{"compound": "Cu2Se", "space_group": "No. 166", "system": "using the Cu2S cell parameters", "method": "PBEsol", "average nearest-neighbour interatomic distance [Å]": 2.300, "mean Se-site bond distance (CN = 4) [Å]": 2.315}
{"compound": "ordered KAuI1.5Br1.5", "space_group": "No. 42", "system": "using the K2Au2I3Cl3 cell parameters", "method": "PBE", "average nearest-neighbour interatomic distance [Å]": 2.783, "average distance from the Br site to its first coordination shell [Å]": 2.496}
{"compound": "ordered SrHf0.5Ti0.5O3", "space_group": "No. 38", "system": "shear strain of +1.5% between the [001] and [100] directions", "method": "r2SCAN", "average nearest-neighbour interatomic distance [Å]": 2.090, "min. Hf–1NN distance [Å]": 2.010, "first-shell Hf bond distance (max.) [Å]": 2.075}
{"compound": "Sn3S2Se", "space_group": "No. 12", "system": "under uniaxial strain of +2% in the [001] direction, other dimensions fixed", "method": "rev-vdW-DF2", "average nearest-neighbour interatomic distance [Å]": 2.646, "min. Se–1NN distance [Å]": 2.739, "first-shell Se bond distance (max.) [Å]": 3.048}
{"compound": "PtS2", "system": "sheet", "method": "r2SCAN", "average nearest-neighbour interatomic distance [Å]": 2.389, "out-of-plane distance between the outermost atoms [Å]": 2.483, "a-axis length [Å]": 3.536, "mean Pt-site bond distance (CN = 6) [Å]": 2.389}
{"compound": "K4ZnP2", "space_group": "No. 166", "system": "using the K4CdP2 cell parameters", "method": "PBEsol", "average nearest-neighbour interatomic distance [Å]": 2.872, "mean Zn-site bond distance (CN = 2) [Å]": 2.215}
{"compound": "TiPtNi2Si4", "space_group": "Pm", "system": "+1.6% biaxial strain in the (001) plane, other dimensions held", "method": "PBE", "average nearest-neighbour interatomic distance [Å]": 2.380, "min. Ni–1NN distance [Å]": 2.306, "first-shell Ni bond distance (max.) [Å]": 2.720}
{"compound": "AgZr2", "space_group": "No. 139", "system": "using the CuZr2 cell parameters", "method": "LDA", "average nearest-neighbour interatomic distance [Å]": 2.844, "mean Ag-site bond distance (CN = 8) [Å]": 2.844}
{"compound": "Au2In3", "space_group": "No. 12", "system": "using the Cu2In3 cell parameters", "method": "PBEsol", "average nearest-neighbour interatomic distance [Å]": 2.759, "mean Au-site bond distance (CN = 6) [Å]": 2.766}
{"compound": "FeTe", "space_group": "No. 194", "system": "using the MnTe cell parameters", "method": "PBE", "average nearest-neighbour interatomic distance [Å]": 2.863, "mean Fe-site bond distance (CN = 8) [Å]": 2.953}
{"compound": "ordered Mg0.375Cd0.125Zn0.5O", "space_group": "No. 6", "system": "shear strain of +4.5% between the [001] and [010] directions", "method": "PBE", "average nearest-neighbour interatomic distance [Å]": 2.002, "min. O–1NN distance [Å]": 1.956, "first-shell O bond distance (max.) [Å]": 2.222}
{"compound": "CdCoBr4", "system": "two-dimensional structure, +1% equibiaxial in-plane strain", "method": "PBE", "average nearest-neighbour interatomic distance [Å]": 2.658, "out-of-plane distance between the outermost atoms [Å]": 2.989, "min. Cd–1NN distance [Å]": 2.799, "first-shell Cd bond distance (max.) [Å]": 2.817}
{"compound": "Zn6As3BrCl2", "space_group": "No. 157", "system": "using the Zn6P3BrCl2 cell parameters", "method": "PBE+D3(BJ)", "average nearest-neighbour interatomic distance [Å]": 2.381, "mean As-site bond distance (CN = 4) [Å]": 2.315}
{"compound": "Nb2GeO2", "system": "sheet", "method": "PBEsol", "average nearest-neighbour interatomic distance [Å]": 2.058, "out-of-plane distance between the outermost atoms [Å]": 6.872, "a-axis length [Å]": 3.026, "mean Nb-site bond distance (CN = 2) [Å]": 1.880}
{"compound": "La2Ir2Ga3Sb3", "space_group": "No. 8", "system": "biaxially strained by +2% in the (001) plane, cell otherwise fixed", "method": "PBE", "average nearest-neighbour interatomic distance [Å]": 2.684, "min. Ir–1NN distance [Å]": 2.456, "first-shell Ir bond distance (max.) [Å]": 2.628}
{"compound": "Ga4N", "space_group": "No. 221", "system": "using the Fe4N cell parameters", "method": "PBEsol", "average nearest-neighbour interatomic distance [Å]": 2.003, "average distance from the Ga site to its first coordination shell [Å]": 2.361}
{"compound": "V2O5", "system": "sheet, +1.5% biaxial strain in its plane", "method": "PBE", "average nearest-neighbour interatomic distance [Å]": 1.710, "out-of-plane distance between the outermost atoms [Å]": 6.989, "min. V–1NN distance [Å]": 1.575}
{"compound": "RbP3C5", "space_group": "No. 38", "system": "using the RbB3C5 cell parameters", "method": "PBEsol", "average nearest-neighbour interatomic distance [Å]": 1.588, "mean P-site bond distance (CN = 3) [Å]": 1.711}
{"compound": "YH3", "space_group": "Fm-3m", "system": "+2.4% biaxial strain in the (001) plane, other dimensions held", "method": "PBEsol", "average nearest-neighbour interatomic distance [Å]": 2.244, "min. H–1NN distance [Å]": 2.244, "first-shell H bond distance (max.) [Å]": 2.244}
{"compound": "ordered Hf0.5Ti0.5O2", "space_group": "No. 12", "system": "biaxially strained by +1.6% in the (001) plane, cell otherwise fixed", "method": "PBEsol", "average nearest-neighbour interatomic distance [Å]": 1.978, "min. Ti–1NN distance [Å]": 1.939, "first-shell Ti bond distance (max.) [Å]": 2.011}
{"compound": "δ-MoN", "space_group": "P63mc", "system": "-1.5% biaxial strain in the (0001) plane, other dimensions held", "method": "PBE", "average nearest-neighbour interatomic distance [Å]": 2.135, "min. N–1NN distance [Å]": 2.119, "first-shell N bond distance (max.) [Å]": 2.207}
{"compound": "LaBiAl2O6", "space_group": "No. 121", "system": "under uniaxial strain of -1.5% in the [001] direction, other dimensions fixed", "method": "r2SCAN", "average nearest-neighbour interatomic distance [Å]": 2.006, "min. La–1NN distance [Å]": 2.501, "first-shell La bond distance (max.) [Å]": 2.830}
{"compound": "CsCdClI2", "space_group": "No. 47", "system": "using the CsPbClI2 cell parameters", "method": "PBE", "average nearest-neighbour interatomic distance [Å]": 3.240, "mean Cd-site bond distance (CN = 2) [Å]": 2.827}
{"compound": "TaSnPtS6", "space_group": "No. 156", "system": "under uniaxial strain of -3% in the [1-100] direction, other dimensions fixed", "method": "rev-vdW-DF2", "average nearest-neighbour interatomic distance [Å]": 2.462, "min. Pt–1NN distance [Å]": 2.373, "first-shell Pt bond distance (max.) [Å]": 2.388}